- Ca3Zn2Al7 (R-3m, no. 166): r2SCAN absorptive part of the interband relative permittivity at 3 eV 15, absorptive part of the interband relative permittivity at 5 eV 4.1
- YPtZn2 (Cmcm, no. 63): r2SCAN absorptive part of the interband relative permittivity at 0.5 eV 77, absorptive part of the interband relative permittivity at 0.75 eV 46, absorptive part of the interband relative permittivity at 1 eV 36, absorptive part of the interband relative permittivity at 1.25 eV 27, absorptive part of the interband relative permittivity at 1.5 eV 20, absorptive part of the interband relative permittivity at 2 eV 13
- LaNiGeSi2 (I4mm): r2SCAN absorptive part of the interband relative permittivity at 3 eV 19, absorptive part of the interband relative permittivity at 5 eV 9.9
- Ti3Fe2Co (P4/mmm, no. 123): r2SCAN absorptive part of the interband relative permittivity at 0.5 eV 31, absorptive part of the interband relative permittivity at 0.75 eV 19, absorptive part of the interband relative permittivity at 1 eV 19, absorptive part of the interband relative permittivity at 1.25 eV 19, absorptive part of the interband relative permittivity at 1.5 eV 22, absorptive part of the interband relative permittivity at 2 eV 27
- Y4AuZn2Al (R-3m, no. 166): r2SCAN absorptive part of the interband relative permittivity at 3 eV 13, absorptive part of the interband relative permittivity at 5 eV 4.6
- Ag4AuBi (Pmma, no. 51): r2SCAN absorptive part of the interband relative permittivity at 0.5 eV 81, absorptive part of the interband relative permittivity at 0.75 eV 62, absorptive part of the interband relative permittivity at 1 eV 46, absorptive part of the interband relative permittivity at 1.25 eV 41, absorptive part of the interband relative permittivity at 1.5 eV 34, absorptive part of the interband relative permittivity at 2 eV 20
- Tm3Ir3Ga8 (Immm, no. 71): r2SCAN absorptive part of the interband relative permittivity at 3 eV 18, absorptive part of the interband relative permittivity at 5 eV 9.5
- Y4IrSe2S (Imma, no. 74): r2SCAN absorptive part of the interband relative permittivity at 3 eV 7.4, absorptive part of the interband relative permittivity at 5 eV 8.9
- Zr2In (C2/m, no. 12): r2SCAN absorptive part of the interband relative permittivity at 0.5 eV 51, absorptive part of the interband relative permittivity at 0.75 eV 43, absorptive part of the interband relative permittivity at 1 eV 34, absorptive part of the interband relative permittivity at 1.25 eV 28, absorptive part of the interband relative permittivity at 1.5 eV 27, absorptive part of the interband relative permittivity at 2 eV 24
- RhIr5Al6 (Cmmm, no. 65): r2SCAN absorptive part of the interband relative permittivity at 3 eV 12, absorptive part of the interband relative permittivity at 5 eV 7.5
- Sr2Ir2Ga3 (C2/m, no. 12): r2SCAN absorptive part of the interband relative permittivity at 3 eV 9.7, absorptive part of the interband relative permittivity at 5 eV 5.7
- W4SiB (P4/mcc): r2SCAN absorptive part of the interband relative permittivity at 0.5 eV 106, absorptive part of the interband relative permittivity at 0.75 eV 47, absorptive part of the interband relative permittivity at 1 eV 28, absorptive part of the interband relative permittivity at 1.25 eV 23, absorptive part of the interband relative permittivity at 1.5 eV 23, absorptive part of the interband relative permittivity at 2 eV 23
- RuPtAl2 (P4/mmm, no. 123): r2SCAN absorptive part of the interband relative permittivity at 3 eV 13, absorptive part of the interband relative permittivity at 5 eV 7.3
- SrPtSnGe2 (I4mm, no. 107): r2SCAN absorptive part of the interband relative permittivity at 0.5 eV 56, absorptive part of the interband relative permittivity at 0.75 eV 26, absorptive part of the interband relative permittivity at 1 eV 20, absorptive part of the interband relative permittivity at 1.25 eV 24, absorptive part of the interband relative permittivity at 1.5 eV 16, absorptive part of the interband relative permittivity at 2 eV 15
- Ni2AsSe3 (P-3m1, no. 164): r²SCAN+rVV10 absorptive part of the interband relative permittivity at 0.5 eV 81, absorptive part of the interband relative permittivity at 0.75 eV 50, absorptive part of the interband relative permittivity at 1 eV 48, absorptive part of the interband relative permittivity at 1.25 eV 37, absorptive part of the interband relative permittivity at 1.5 eV 25, absorptive part of the interband relative permittivity at 2 eV 23
- ordered Mg0.5Zn1.5PtSi (P3m1, no. 156): r2SCAN absorptive part of the interband relative permittivity at 3 eV 13, absorptive part of the interband relative permittivity at 5 eV 8.9
- Mg14SnSi (P-6m2): r2SCAN absorptive part of the interband relative permittivity at 0.5 eV 134, absorptive part of the interband relative permittivity at 0.75 eV 100, absorptive part of the interband relative permittivity at 1 eV 81, absorptive part of the interband relative permittivity at 1.25 eV 56, absorptive part of the interband relative permittivity at 1.5 eV 44, absorptive part of the interband relative permittivity at 2 eV 19
- YPdAgIn (F-43m, no. 216): r2SCAN absorptive part of the interband relative permittivity at 3 eV 8.3, absorptive part of the interband relative permittivity at 5 eV 8.2
- RhPd3Si4 (Pm, no. 6): r2SCAN absorptive part of the interband relative permittivity at 0.5 eV 41, absorptive part of the interband relative permittivity at 0.75 eV 15, absorptive part of the interband relative permittivity at 1 eV 9.6, absorptive part of the interband relative permittivity at 1.25 eV 12, absorptive part of the interband relative permittivity at 1.5 eV 14, absorptive part of the interband relative permittivity at 2 eV 16
- La2Ru3Si (R-3m, no. 166): r2SCAN absorptive part of the interband relative permittivity at 3 eV 19, absorptive part of the interband relative permittivity at 5 eV 10
- RhAu7 (Fm-3m, no. 225): r2SCAN absorptive part of the interband relative permittivity at 0.5 eV 60, absorptive part of the interband relative permittivity at 0.75 eV 55, absorptive part of the interband relative permittivity at 1 eV 53, absorptive part of the interband relative permittivity at 1.25 eV 52, absorptive part of the interband relative permittivity at 1.5 eV 38, absorptive part of the interband relative permittivity at 2 eV 14
- Nb2Fe3Al (P63/mmc, no. 194): r2SCAN absorptive part of the interband relative permittivity at 3 eV 18, absorptive part of the interband relative permittivity at 5 eV 8.5
- ScRuRhSi2 (I-4m2, no. 119): r2SCAN absorptive part of the interband relative permittivity at 3 eV 12, absorptive part of the interband relative permittivity at 5 eV 8.8
- SrY5Te6 (C2/m, no. 12): r²SCAN+rVV10 absorptive part of the interband relative permittivity at 3 eV 1.6, absorptive part of the interband relative permittivity at 5 eV 8.5